Calculated properties

| crystal | space group | case | functional | remark | result |
|---|---|---|---|---|---|
| La3CuSnSe7 | P63 | - | HSE06 | - | cell volume per atom 26.5 A^3/atom |
| GaBP2 | No. 115 | -1.6% uniaxial strain along [100] | HSE06 | - | computed lowest direct band-gap energy E_dir 1.334 eV |
| TaNb2Au6Al3 | Cmmm | - | PET-OMAD-S (machine-learned potential) | without LO-TO splitting | highest optical phonon frequency at Γ 281 cm⁻¹ |
| Nb2PdSi2 | Immm | +1.5% uniaxial strain along [100], other dimensions held | HSE06 | - | lowest q = 0 optical phonon frequency ν_opt (minus sign if imaginary) 105.5 cm⁻¹ |
| MgZn3Se4 | No. 6 | - | PBEsol | - | cell volume per atom 23.3 A^3/atom |
| Al2In3Ga3N8 | No. 156 | - | r²SCAN | - | lowest q = 0 optical phonon frequency ν_opt (minus sign if imaginary) 47.12 cm⁻¹ |
| LuGa2N3 | No. 44 | - | MVS | - | electron effective mass m* 0.25 m_e |
| Ti2HfNbRu4 | No. 123 | - | r²SCAN | - | phonon-limited in-plane resistivity ρab at room temperature 14.13 uOhm cm; phonon-limited resistivity along the c axis at room temperature 14.59 uOhm cm; e-ph coupling constant 0.288; electron mean free path at room temperature 16.84 nm |
| GaAl5P5As | No. 8 | at 3 GPa | PBEsol | - | static dielectric constant κ 10.8 |
| Ca2MgSbAs | No. 36 | - | HSE06 | - | computed lowest direct band-gap energy E_dir 1.562 eV |
| TiFeNiAl | F-43m | - | HSE06 | doubtful | average DOS within approximately ±0.2 eV of the Fermi level 0.205 states/eV per atom; degree of spin polarisation around EF 94.12 %; largest local spin magnetic moment μ_spin 1.627 Bohr magnetons |
| Na2MnSnS4 | I-4 | +1% biaxial strain in the (001) plane | LDA | - | largest local spin magnetic moment μ_spin 4.061 Bohr magnetons |